Calculated properties

Q: What does vdW-DF2 give for Ti(OiPr)4 adsorbed on bare Mo(110) (non-dissociative adsorption, θ = 0.65 nm⁻²) (remark: the same calculation in r2SCAN+rVV10 missed its lab check)?
A: The adsorption energy E_ads (negative = exothermic) is -2.10 eV.

Q: What does RPBE-D3//r2SCAN+rVV10 give for aniline adsorbed on hydroxylated monoclinic ZrO2(-111), with 4.5 bridging OH per nm² (non-dissociative adsorption, θ = 0.75 nm⁻²) (remark: not checked against measurements; a bond of the surface opens)?
A: The adsorption energy E_ads (negative = exothermic) is -1.35 eV.